DFT results

Formula; Symmetry; Case; Functional; Remark; Isotropic ²⁹Si hyperfine coupling a [MHz]; Axial ²⁹Si hyperfine coupling b (A∥ = a + 2b) [MHz]
4H-silicon carbide; P6_3mc; As–C complex (As_Si–C_i), 4H polytype, charge 0, spin 1/2, on the hexagonal site of Si, about Cs symmetry, nucleus: Si with 5 C at 1.85 to 2.16 Å, 2.16 Å from the atom with the most spin, mean of 2 alike; PBEsol on HSE06 geometries; the isotropic part lacks core polarization; -44.7; -2.37
c-silicon; -; S–O complex (S_Si–O_i), charge +1, spin 1/2, about C1 symmetry, nucleus: Si with 3 Si at 2.31 to 2.32 Å, with the most spin; HSE06; the isotropic part lacks core polarization; -185; -53.1
beta-Si3N4; P63/m; Mn on Si's site, charge -1, spin 2, about Cs symmetry, nucleus: Si with 4 N at 1.69 to 1.75 Å, 3.1 Å from the atom with the most spin, mean of 2 alike; DD-PBE0 on HSE06 geometries; the isotropic part lacks core polarization; -5.16; -0.65
α-quartz silica; P3_221; O–O complex (O_i–O_i), charge +1, spin 1/2, about C2 symmetry, nucleus: Si with 4 O at 1.59 to 1.64 Å, 2.83 Å from the atom with the most spin, mean of 2 alike; DD-PBE0 on HSE06 geometries; the isotropic part lacks core polarization; -0.97; -0.60
sinoite (disilicon dinitride oxide); -; Zn-on-Si substitution, charge 0, spin 1, about C1 symmetry, nucleus: Si with 1 O at 1.61 Å and 3 N at 1.71 to 1.73 Å, 1.73 Å from the atom with the most spin; r2SCAN on HSE06 geometries; the isotropic part lacks core polarization; 16.4; 0.20